With PBE+D3(BJ), we obtain for a freestanding sheet of BiSbS3 (space group Pnma, orthorhombic) (number of layers: 2) an electron affinity of 4.17 eV.
Calculations on ScInN2(110) (space group P4/mmm, tetragonal) (11.4 Å thick) with PBEsol yield an electron affinity of 3.80 eV.
Calculations on a sheet of HfNCl (space group R-3m) (2 layers) with PBE+D3(BJ) yield an electron affinity of 4.29 eV.
With HSE06+D3(BJ), we obtain for a freestanding sheet of CdI2-type MgI2 (space group P-3m1, trigonal) (1-layer-thick film) an electron affinity of 2.43 eV.
With optB88-vdW, we obtain for O'3-NaNiO2(100) (space group C2/m, monoclinic) (10.1 Å thick) an electron affinity of 5.29 eV.
With RPBE, we obtain for the (10-10) surface of Zn3SSe2 (space group P63mc) (3.4 Å film) an electron affinity of 3.24 eV.
With HSE06@PBE, we obtain for InAlN2(100) (space group Pna21, orthorhombic) (5.8 Å thick) an electron affinity of 3.94 eV.
With HSEsol, we obtain for a sheet of BN (space group P-6m2) (1 layer) an electron affinity of 0.92 eV. In experiments on BN (cubic, F-43m), the electron affinity is -0.3 eV.
Calculations on rock-salt AgCl(001) (space group Fm-3m, cubic) (11.2 Å thick) with LDA yield an electron affinity of 5.05 eV. Experimentally, AgCl (Fm-3m) has an electron affinity of 3 eV.
Calculations on Al3AsSb2(11-20) (space group P3m1, trigonal) (8.5 Å thick) with PBE yield an electron affinity of 4.01 eV.
With LDA, we obtain for Cu2InAlSe4(11-20) (space group P-3m1, trigonal) (5.9 Å thick) an electron affinity of 4.65 eV.
Calculations on MgZnSSe(11-20) (space group R3m, rhombohedral) (8.0 Å thick) with r2SCAN yield an electron affinity of 3.26 eV.